Computed values

otherwise clean Si(001)-2×1 under +1.5% in-plane strain, reaction BH2* → BH* + H* (decomposition of an adsorbed fragment; the group's H moves to a surface Si atom that is three or more bonds from its site, and its B atom bonds to a surface Si atom that is two bonds from its site) at the two atoms of one dimer (Si-BH2 and Si-H), 2.44 nm² cell | transition-state theory on rev-vdW-DF2//r2SCAN+rVV10 (remark: r2SCAN+rVV10 missed its lab check on barriers; a bare dimer is flat rather than buckled in some state; a spin crossing wasn't calculated; on this stretched face a flat dimer may be lower; other bonds change too; the surface rearranged as it relaxed) | common logarithm of the reaction rate constant over the barrier (s⁻¹) at T = 400 °C -0.2 | common logarithm of the reaction rate constant over the barrier (s⁻¹) at T = 600 °C 3.0 | common logarithm of the reaction rate constant over the barrier (s⁻¹) at T = 800 °C 5.0 | common logarithm of the reaction rate constant over the barrier (s⁻¹) at T = 1000 °C 6.4
NiAl(110) with 4.3 Cl per nm² on the terrace, etch step *AlCl2 + *Cl → AlCl3(g) (the Al is an adatom, and takes Cl from the terrace), 0.92 nm² cell | transition-state theory on RPBE//r2SCAN+rVV10 (remark: not checked against measurements; the products lie above the transition state) | log10(k [s⁻¹]) of the activated step at 25 °C 9.1 | log10(k [s⁻¹]) of the activated step at 250 °C 10.7 | log10(k [s⁻¹]) of the activated step at 600 °C 11.5
otherwise H-terminated 4H-SiC(000-1) with bilayer steps, reaction SiH3* → SiH2* + H* (decomposition of an adsorbed fragment; the group's H moves to a surface Si atom that is two bonds from its site) at two neighbouring atoms of a step's edge (Si-SiH3 and bare Si), 2.62 nm² cell | transition-state theory on r2SCAN+rVV10 (remark: this method missed its lab check on barriers) | common logarithm of the reaction rate constant over the barrier (s⁻¹) at T = 1100 °C 11.2 | common logarithm of the reaction rate constant over the barrier (s⁻¹) at T = 1350 °C 11.5 | common logarithm of the reaction rate constant over the barrier (s⁻¹) at T = 1600 °C 11.7
hydroxylated wurtzite ZnO(0001) surface with a bridging OH density of 5.6 nm⁻², reaction O-H* + GaCl3 → O-GaCl2* + HCl (first ligand exchange), 1.08 nm² cell | transition-state theory on rev-vdW-DF2//r2SCAN+rVV10 (remark: r2SCAN+rVV10 missed its lab check on barriers; the polar slab has an unscreened field; the products lie above the transition state; the saddle may be that of another motion) | log10 of the rate constant in s⁻¹ from an intermediate at 100 °C -9.4 | log10 of the rate constant in s⁻¹ from an intermediate at 200 °C -4.4 | log10 of the rate constant in s⁻¹ from an intermediate at 300 °C -1.1 | log10 of the rate constant in s⁻¹ from an intermediate at 400 °C 1.2
otherwise chlorine-covered silicon (001)-(2×1) surface with SB steps in the rebonded configuration, reaction CH3* + H* → CH4(g) (recombinative desorption) at two neighbouring rebonded atoms at a step's foot (Si-CH3 and Ge-H), 4.73 nm² cell | transition-state theory on HSE06-D3(BJ)//r2SCAN+rVV10 with a CCSD(T) cluster correction (remark: r2SCAN+rVV10 missed its lab check on barriers) | common logarithm of the reaction rate constant over the barrier (s⁻¹) at T = 400 °C -8.1 | common logarithm of the reaction rate constant over the barrier (s⁻¹) at T = 600 °C -3.2 | common logarithm of the reaction rate constant over the barrier (s⁻¹) at T = 800 °C -0.1 | common logarithm of the reaction rate constant over the barrier (s⁻¹) at T = 1000 °C 2.1
clean 2×1 Si(001) with all top-layer sites occupied by arsenic, reaction P (adatom) + As (top layer) → P (top layer) + As (adatom) (an adatom's exchange into the top layer), 2.36 nm² cell | transition-state theory on rev-vdW-DF2//r2SCAN+rVV10 (remark: not checked against measurements) | common logarithm of the reaction rate constant over the barrier (s⁻¹) at T = 400 °C 7.3 | common logarithm of the reaction rate constant over the barrier (s⁻¹) at T = 600 °C 8.6 | common logarithm of the reaction rate constant over the barrier (s⁻¹) at T = 800 °C 9.3 | common logarithm of the reaction rate constant over the barrier (s⁻¹) at T = 1000 °C 9.9
amorphous SiO2 with 4.1 OH/nm², reaction O-H* + O-Zr(C5H5)(NMe2)2* → (O)2Zr(C5H5)(NMe2)* + HNMe2 (later ligand exchange; following O-H* + ZrCp(NMe2)3 → O-Zr(C5H5)(NMe2)2* + HNMe2; the grafted Zr is bonded to one O of the surface), 1.45 nm² cell | transition-state theory on HSE06-D3(BJ)//r2SCAN+rVV10 (remark: r2SCAN+rVV10 missed its lab check on barriers; one patch of a glass that a learned potential made) | common logarithm of the reaction rate constant over the barrier (s⁻¹) at T = 100 °C 8.3 | common logarithm of the reaction rate constant over the barrier (s⁻¹) at T = 200 °C 9.2 | common logarithm of the reaction rate constant over the barrier (s⁻¹) at T = 300 °C 9.9 | common logarithm of the reaction rate constant over the barrier (s⁻¹) at T = 400 °C 10.3
clean Mo(110), reaction MoCl4* → MoCl3* + Cl* (further dissociation; following MoCl5 → MoCl4* + Cl*; the grafted Mo is bonded to four Mo of the surface), 1.12 nm² cell | transition-state theory on r2SCAN+rVV10 (remark: not checked against measurements) | common logarithm of the reaction rate constant over the barrier (s⁻¹) at T = 100 °C 9.9 | common logarithm of the reaction rate constant over the barrier (s⁻¹) at T = 200 °C 10.4 | common logarithm of the reaction rate constant over the barrier (s⁻¹) at T = 300 °C 10.8 | common logarithm of the reaction rate constant over the barrier (s⁻¹) at T = 400 °C 11.1